formula  symmetry  method  lowest phonon among the waves that double the cell (negative if imaginary) by r2SCAN [cm⁻¹]  highest phonon at Γ without the LO shift by r2SCAN [cm⁻¹]  lowest optical phonon at Γ (negative if imaginary) by r2SCAN [cm⁻¹]  mean phonon frequency by r2SCAN [cm⁻¹]  zero-point energy by r2SCAN [meV per atom]  ratio of the lowest phonon gap's upper edge to its lower (1 if there is no gap) by r2SCAN
Ag4CuI5  P-1, #2  r2SCAN+rVV10, harmonic  13  143  18  78  14.6  1